According to LDA, strontium oxide (Pm-3m, No. 221) (at 20 GPa) has a computed E_g^dir of 2.463 eV. In the lab, SrO (NaCl type, Fm-3m) at ambient pressure shows a smallest direct gap of 5.79 eV (single crystal, 2 K, direct gap at X point).

According to HSE06, La3TiO4Cl5 (Pnma, No. 62) (-1% biaxial strain in the (100) plane) has a computed E_g^dir of 5.168 eV, a harmonic mean of the directional hole effective masses of 0.906 m₀, an E_strain of 1.544 meV atom⁻¹ and a mean biaxial stress (tension positive) of -1.270 GPa.

At the GLLB-SC level, C16H10HgN4O2 (P-1) (at 3 GPa) shows a computed E_g^dir of 2.497 eV.

At the HSE06 level, AgTePSe (R3m, No. 160) shows a computed E_g^dir of 0.329 eV and a harmonic mean of the directional hole effective masses of 0.060 m₀.